Simulation summary

* Al2 Cl12 Ga2 Hg1 S16 Zn15 (P-4, No. 81): r2SCAN+rVV10 density ρ 3.66 g cm⁻³, decomposition energy (negative if stable) 29 meV per atom, energy of cohesion 3.31 eV per atom
* MgInAsTe (R3m): DFT (r2SCAN) density ρ 4.59 g cm⁻³, decomposition energy (negative if stable) 54 meV per atom, energy of cohesion 2.98 eV per atom
* Ag16CdIn15Se16S15At (P1): HSEsol density ρ 5.55 g cm⁻³, decomposition energy (negative if stable) 17 meV per atom
* rubidium rhodium germanide (RbRh4Ge3) (P4/mmm, No. 123): r2SCAN+rVV10 density ρ 7.53 g cm⁻³, decomposition energy (negative if stable) 47 meV per atom, energy of cohesion 4.97 eV per atom, DOS(EF) 0.23 per eV per atom
* B2Po2O7 (C2/m): DFT (PBEsol) density ρ 7.37 g cm⁻³, decomposition energy (negative if stable) 143 meV per atom
* potassium molybdenum oxide (KMo6O12) (I4/m, No. 87): hybrid DFT (HSE06) density ρ 5.96 g cm⁻³
* tungsten nickel tin telluride (WNi12Sn2Te2) (I4mm, No. 107): DFT (PBEsol) density ρ 10.04 g cm⁻³, decomposition energy (negative if stable) 27 meV per atom, DOS(EF) 0.59 per eV per atom
* Dy12Ge2Si10O41 (C2/m): DFT (r2SCAN) density ρ 5.83 g cm⁻³
* Al1 Ho1 O6 Te1 (P312, No. 149): r2SCAN+rVV10 density ρ 6.59 g cm⁻³, decomposition energy (negative if stable) 0 meV per atom
* Hf5BN3 (P3m1): DFT (PBEsol) density ρ 13.26 g cm⁻³, decomposition energy (negative if stable) 70 meV per atom, DOS(EF) 0.32 per eV per atom
* Cs3Bi2Ta3O12 (P21/m): r2SCAN+rVV10 density ρ 6.41 g cm⁻³, decomposition energy (negative if stable) 63 meV per atom, energy of cohesion 5.78 eV per atom
* Po1 Zn1 (F-43m, No. 216): r2SCAN+rVV10 density ρ 7.33 g cm⁻³, decomposition energy (negative if stable) -260 meV per atom, energy of cohesion 2.34 eV per atom [experimental value: density 7.2 g/cm³ (sphalerite)]